{"formula": "silicon (Si)", "case": "complex formed by an arsenic substitutional and a zinc substitutional, charge +1, spin 1, about C3v symmetry, nucleus: Si with 4 Si at 2.35 to 2.37 Å, 3.86 Å from the atom with the most spin, mean of 6 alike", "xc": "r²SCAN on HSE06 geometries", "remark": "the ground state is unsure; probably depends on the cell's size; the isotropic part lacks core polarization", "isotropic hyperfine constant a(²⁹Si) [MHz]": -2.87, "anisotropic ²⁹Si hyperfine constant b (A∥ = a + 2b) [MHz]": -1.93}
{"formula": "beta-Si3N4", "sg": "P63/m", "case": "interstitial O next to interstitial O, charge -1, spin 1/2, about C1 symmetry, nucleus: Si with 4 N at 1.72 to 1.75 Å, 2.65 Å from the atom with the most spin", "xc": "DD-PBE0 on HSE06 geometries", "remark": "the isotropic part lacks core polarization", "isotropic hyperfine constant a(²⁹Si) [MHz]": -54.7, "anisotropic ²⁹Si hyperfine constant b (A∥ = a + 2b) [MHz]": -4.81}
{"formula": "4H-SiC", "sg": "P63mc", "case": "Mg on Si's site next to interstitial H, 4H polytype, charge +1, spin 1, on the quasi-cubic site of Si, about Cs symmetry, nucleus: Si with 4 C at 1.86 to 1.88 Å, 1.86 Å from the atom with the most spin, mean of 2 alike", "xc": "PBEsol on HSE06 geometries", "remark": "the isotropic part lacks core polarization", "isotropic hyperfine constant a(²⁹Si) [MHz]": 7.03, "anisotropic ²⁹Si hyperfine constant b (A∥ = a + 2b) [MHz]": -0.47}